Relaxed structures from a DFT study of the aqueous equilibrium [Co(H2O)6]³⁺ + C10H12N2O8⁴⁻ ⇌ [Co(C10H12N2O8)]⁻ + 6 H2O; ligand, in any protonation state: ethylenediaminetetraacetate

They can include metastable forms and fragments. Learned potentials proposed many of the starting structures.

A dissolved species (10 C, 1 Co, 12 H, 2 N and 8 O atoms, charge -1, singlet), relaxed in B3LYP-D4 in a continuum of water:
33
pbc="F F F"
Co -0.115 -0.366 0.935
O -1.565 -1.455 0.359
C -2.506 -0.86 -0.287
O -3.523 -1.425 -0.699
C -2.305 0.628 -0.501
N -0.94 1.078 -0.084
C -1.032 2.199 0.88
C -1.399 1.614 2.251
O -1.154 0.351 2.401
O -1.881 2.331 3.131
C -0.041 1.272 -1.263
C 0.408 -0.104 -1.743
N 1.022 -0.819 -0.583
C 1.006 -2.301 -0.624
C 1.024 -2.814 0.822
O 0.646 -1.961 1.72
O 1.369 -3.971 1.074
C 2.401 -0.314 -0.295
C 2.428 0.629 0.893
O 3.454 1.247 1.186
O 1.328 0.704 1.559
H -3.064 1.15 0.096
H -2.485 0.886 -1.554
H -1.772 2.947 0.561
H -0.053 2.687 0.968
H 0.813 1.883 -0.946
H -0.568 1.815 -2.061
H 1.132 -0.016 -2.566
H -0.441 -0.699 -2.103
H 0.076 -2.642 -1.096
H 1.858 -2.698 -1.194
H 2.817 0.184 -1.181
H 3.062 -1.159 -0.056

A dissolved species (10 C, 1 Co, 14 H, 2 N and 9 O atoms, charge -1, singlet), relaxed in B3LYP-D4 in a continuum of water:
36
pbc="F F F"
Co 0.406 -0.873 0.284
O -0.8 0.427 3.764
C -0.273 0.226 2.667
O -0.551 -0.782 1.912
C 0.779 1.184 2.132
N 1.241 0.823 0.753
C 2.702 0.559 0.73
C 2.952 -0.858 1.235
O 1.93 -1.648 1.154
O 4.057 -1.205 1.656
C 0.787 1.796 -0.276
C -0.695 1.584 -0.481
N -1.02 0.131 -0.742
C -2.465 -0.014 -0.379
C -3.239 -1.303 -0.698
O -4.475 -1.157 -0.789
O -2.641 -2.418 -0.805
C -0.785 -0.213 -2.172
C 0.659 -0.608 -2.426
O 1.331 -0.959 -1.378
O 1.12 -0.63 -3.569
H 0.38 2.207 2.144
H 1.633 1.162 2.823
H 3.25 1.303 1.324
H 3.059 0.609 -0.307
H 1.363 1.624 -1.191
H 0.983 2.826 0.058
H -1.071 2.195 -1.314
H -1.244 1.881 0.42
H -3.008 0.806 -0.872
H -2.548 0.141 0.705
H -1.088 0.614 -2.83
H -1.388 -1.093 -2.432
O -0.296 -2.656 -0.016
H 0.221 -3.091 -0.712
H -1.268 -2.59 -0.371

A dissolved species (10 C, 1 Co, 12 H, 2 N and 8 O atoms, charge -1, quintet), relaxed in B3LYP-D4 in a continuum of water:
33
pbc="F F F"
Co -0.581 1.055 -0.558
O 0.277 2.211 0.851
C 1.495 1.97 1.179
O 2.102 2.563 2.079
C 2.241 0.918 0.36
N 1.375 0.061 -0.488
C 1.816 0.055 -1.895
C 1.374 1.344 -2.584
O 0.38 1.952 -2.016
O 1.917 1.733 -3.618
C 1.175 -1.291 0.087
C 0.206 -1.204 1.249
N -1.071 -0.613 0.781
C -1.867 0.015 1.851
C -2.738 1.128 1.273
O -2.331 1.605 0.137
O -3.727 1.544 1.876
C -1.877 -1.564 -0.025
C -1.864 -1.302 -1.531
O -1.398 -0.172 -1.926
O -2.333 -2.163 -2.287
H 2.945 1.472 -0.278
H 2.846 0.297 1.038
H 2.905 -0.08 -1.984
H 1.323 -0.773 -2.424
H 0.781 -1.944 -0.702
H 2.137 -1.713 0.419
H 0.032 -2.203 1.68
H 0.608 -0.566 2.046
H -1.187 0.489 2.575
H -2.484 -0.72 2.39
H -1.546 -2.596 0.16
H -2.93 -1.507 0.286

A dissolved species (10 C, 1 Co, 14 H, 2 N and 9 O atoms, charge -1, quintet), relaxed in B3LYP-D4 in a continuum of water:
36
pbc="F F F"
Co -0.584 0.361 0.946
O -1.69 -1.262 0.685
C -2.109 -1.553 -0.497
O -2.767 -2.567 -0.762
C -1.831 -0.546 -1.612
N -0.738 0.412 -1.333
C -1.106 1.787 -1.696
C -2.022 2.37 -0.637
O -1.976 1.778 0.506
O -2.725 3.359 -0.872
C 0.542 0.006 -1.954
C 1.12 -1.162 -1.199
N 1.294 -0.791 0.222
C 2.422 0.144 0.438
C 2.03 1.578 0.793
O 0.804 1.803 1.086
O 2.92 2.442 0.81
C 1.391 -1.976 1.087
C 1.035 -1.605 2.517
O 0.327 -0.545 2.632
O 1.4 -2.317 3.464
H -2.773 0.006 -1.748
H -1.639 -1.089 -2.549
H -0.199 2.409 -1.715
H -1.574 1.839 -2.691
H 1.223 0.866 -1.919
H 0.388 -0.254 -3.014
H 0.455 -2.033 -1.248
H 2.087 -1.463 -1.633
H 3.068 0.171 -0.452
H 3.046 -0.217 1.268
H 0.662 -2.727 0.753
H 2.395 -2.427 1.036
O -1.765 0.823 2.831
H -1.957 1.771 2.905
H -1.153 0.607 3.553

A dissolved species (10 C, 1 Co, 12 H, 2 N and 8 O atoms, charge -1, quintet), relaxed in B3LYP-D4 in a continuum of water:
33
pbc="F F F"
Co -0.591 0.414 1.113
O -1.868 -1.134 0.95
C -2.323 -1.427 -0.215
O -3.048 -2.401 -0.452
C -1.979 -0.472 -1.358
N -0.883 0.483 -1.059
C -1.281 1.879 -1.317
C -2.152 2.394 -0.173
O -2.022 1.746 0.944
O -2.886 3.37 -0.318
C 0.399 0.096 -1.696
C 1.002 -1.074 -0.944
N 1.19 -0.699 0.479
C 2.341 0.218 0.678
C 1.959 1.681 0.903
O 0.733 1.929 1.193
O 2.846 2.543 0.84
C 1.235 -1.849 1.4
C 0.762 -1.423 2.788
O 0.033 -0.35 2.811
O 1.039 -2.085 3.788
H -2.902 0.087 -1.573
H -1.741 -1.057 -2.257
H -0.382 2.512 -1.34
H -1.802 1.987 -2.28
H 1.07 0.964 -1.671
H 0.238 -0.169 -2.753
H 0.34 -1.948 -0.984
H 1.964 -1.365 -1.395
H 3.033 0.154 -0.174
H 2.902 -0.09 1.572
H 0.534 -2.62 1.049
H 2.239 -2.296 1.453

A dissolved species (10 C, 1 Co, 14 H, 2 N and 9 O atoms, charge -1, quintet), relaxed in B3LYP-D4 in a continuum of water:
36
pbc="F F F"
Co -0.251 1.057 0.326
O 0.813 1.397 2.056
C 1.706 0.548 2.418
O 2.612 0.787 3.226
C 1.596 -0.819 1.755
N 0.237 -0.985 1.223
C -0.748 -1.204 2.297
C -2.063 -0.488 2.012
O -1.988 0.523 1.228
O -3.102 -0.864 2.573
C 0.126 -2.034 0.186
C 0.686 -1.537 -1.122
N 0.033 -0.268 -1.511
C 0.882 0.492 -2.448
C 1.794 1.472 -1.72
O 1.407 1.836 -0.554
O 2.808 1.904 -2.287
C -1.331 -0.437 -2.033
C -2.055 0.902 -1.969
O -1.545 1.75 -1.152
O -3.062 1.108 -2.658
H 1.85 -1.62 2.467
H 2.328 -0.85 0.935
H -0.371 -0.792 3.244
H -0.921 -2.279 2.456
H -0.936 -2.291 0.08
H 0.653 -2.946 0.512
H 0.55 -2.291 -1.915
H 1.764 -1.345 -1.035
H 1.475 -0.19 -3.076
H 0.257 1.093 -3.122
H -1.887 -1.148 -1.406
H -1.32 -0.827 -3.063
O -0.781 3.143 0.908
H -1.233 3.518 0.135
H 0.014 3.685 1.034

A dissolved species (10 C, 1 Co, 14 H, 2 N and 9 O atoms, charge -1, quintet), relaxed in B3LYP-D4 in a continuum of water:
36
pbc="F F F"
Co -0.303 -1.131 -0.109
O -2.351 -1.278 0.463
C -3.122 -0.258 0.433
O -4.36 -0.303 0.51
C -2.409 1.073 0.255
N -1.003 0.951 0.664
C -0.857 0.883 2.136
C -0.115 -0.343 2.667
O 0.139 -1.286 1.84
O 0.177 -0.375 3.872
C -0.159 1.999 0.053
C 1.283 1.564 0.083
N 1.426 0.27 -0.619
C 2.658 -0.424 -0.228
C 2.503 -1.916 -0.458
O 1.286 -2.328 -0.546
O 3.488 -2.659 -0.521
C 1.31 0.408 -2.087
C -0.077 0.109 -2.654
O -0.872 -0.6 -1.931
O -0.356 0.505 -3.792
H -2.92 1.869 0.819
H -2.453 1.329 -0.813
H -1.852 0.869 2.605
H -0.346 1.783 2.508
H -0.502 2.162 -0.976
H -0.287 2.951 0.594
H 1.625 1.428 1.117
H 1.928 2.327 -0.384
H 3.539 -0.036 -0.764
H 2.826 -0.28 0.849
H 1.985 -0.311 -2.575
H 1.623 1.413 -2.408
O -1.071 -3.214 -0.493
H -1.9 -3.263 0.01
H -0.479 -3.886 -0.122

A dissolved species with 12 outer waters (10 C, 1 Co, 36 H, 2 N and 20 O atoms, charge -1, singlet), relaxed in B3LYP-D4 in a continuum of water:
69
pbc="F F F"
Co 0.53 0.13 -0.553
O -0.936 -1.029 -0.916
C -1.958 -0.486 -1.486
O -2.985 -1.095 -1.796
C -1.847 1.003 -1.737
N -0.461 1.515 -1.496
C -0.484 2.667 -0.564
C -0.656 2.115 0.851
O -0.359 0.869 1.005
O -1.047 2.845 1.772
C 0.28 1.715 -2.781
C 0.725 0.347 -3.282
N 1.501 -0.311 -2.185
C 1.553 -1.791 -2.205
C 1.786 -2.265 -0.77
O 1.46 -1.418 0.153
O 2.237 -3.393 -0.545
C 2.881 0.26 -2.071
C 2.988 1.232 -0.919
O 4.008 1.922 -0.761
O 1.983 1.272 -0.126
H -2.548 1.493 -1.048
H -2.171 1.241 -2.759
H -1.289 3.372 -0.811
H 0.475 3.197 -0.609
H 1.137 2.37 -2.585
H -0.365 2.214 -3.519
H 1.344 0.439 -4.185
H -0.133 -0.292 -3.524
H 0.585 -2.186 -2.54
H 2.339 -2.16 -2.878
H 3.171 0.748 -3.011
H 3.604 -0.547 -1.889
O -4.71 -1.904 1.752
H -3.911 -2.074 2.308
H -4.522 -2.418 0.934
O -3.859 -3.378 -0.498
H -3.56 -2.607 -1.032
H -3.03 -3.669 -0.068
O -2.334 -2.483 3.036
H -1.733 -1.724 3.225
H -1.968 -2.858 2.2
O 1.053 -4.523 1.645
H 1.171 -5.483 1.697
H 1.613 -4.219 0.891
O 1.759 -2.049 2.854
H 1.526 -2.994 2.775
H 1.745 -1.757 1.915
O 3.736 3.876 1.222
H 3.852 3.186 0.531
H 4.492 4.469 1.105
O -4.12 0.798 1.356
H -3.628 1.011 2.176
H -4.356 -0.154 1.453
O -1.757 5.501 1.341
H -1.483 4.565 1.474
H -0.923 5.991 1.277
O 6.126 1.727 -2.553
H 6.085 2.527 -3.098
H 5.365 1.809 -1.934
O -1.297 -3.43 0.644
H -1.037 -2.64 0.128
H -0.466 -3.859 0.953
O -0.453 -0.483 3.428
H -0.434 0.027 2.588
H 0.337 -1.071 3.359
O -2.589 1.519 3.675
H -2.055 0.744 3.919
H -1.985 2.036 3.096

A dissolved species with 12 outer waters (10 C, 1 Co, 36 H, 2 N and 20 O atoms, charge -1, singlet), relaxed in B3LYP-D4 in a continuum of water:
69
pbc="F F F"
Co 0.496 -0.006 -0.654
O -1.054 -1.015 -1.093
C -1.906 -0.452 -1.883
O -2.972 -0.966 -2.227
C -1.524 0.934 -2.357
N -0.13 1.303 -1.952
C -0.128 2.587 -1.209
C -0.604 2.298 0.218
O -0.484 1.075 0.61
O -1.061 3.202 0.931
C 0.826 1.178 -3.097
C 1.123 -0.305 -3.301
N 1.612 -0.86 -1.999
C 1.417 -2.313 -1.77
C 1.338 -2.538 -0.257
O 1.047 -1.486 0.443
O 1.53 -3.651 0.237
C 3.034 -0.47 -1.737
C 3.133 0.64 -0.714
O 4.229 1.147 -0.43
O 2.032 0.99 -0.16
H -2.239 1.638 -1.911
H -1.636 1.004 -3.448
H -0.764 3.338 -1.694
H 0.897 2.975 -1.151
H 1.735 1.738 -2.848
H 0.393 1.62 -4.006
H 1.879 -0.449 -4.086
H 0.223 -0.859 -3.594
H 0.466 -2.63 -2.215
H 2.229 -2.905 -2.214
H 3.525 -0.165 -2.671
H 3.592 -1.332 -1.346
O -6.087 -0.727 0.659
H -5.296 -0.265 1.034
H -6.577 -1.056 1.427
O -4.488 -2.681 -0.569
H -3.981 -2.142 -1.214
H -5.128 -2.046 -0.171
O 6.549 0.297 -1.699
H 5.722 0.615 -1.27
H 6.824 1.027 -2.272
O -1.083 -2.268 3.524
H -1.567 -2.327 2.668
H -0.243 -2.759 3.375
O -3.707 0.338 1.39
H -3.138 -0.462 1.389
H -3.319 0.951 2.055
O -1.4 5.782 -0.054
H -2.356 5.938 -0.043
H -1.295 4.864 0.284
O -0.229 0.339 3.329
H -0.583 -0.583 3.413
H -0.305 0.555 2.375
O 2.326 -0.717 2.822
H 1.523 -0.265 3.167
H 2.045 -0.962 1.916
O 4.296 1.247 2.456
H 3.603 0.563 2.606
H 4.327 1.336 1.483
O -2.442 2.123 3.151
H -1.985 2.601 2.425
H -1.749 1.503 3.464
O -2.349 -2.125 1.103
H -3.135 -2.488 0.632
H -1.765 -1.823 0.376
O 1.429 -3.459 3.074
H 1.443 -3.599 2.101
H 1.868 -2.59 3.178
